Simulation summary

hybrid DFT (HSE06) gives ZnMg2N2 (Pnnm) an average volume per atom of 13.0 A^3/atom.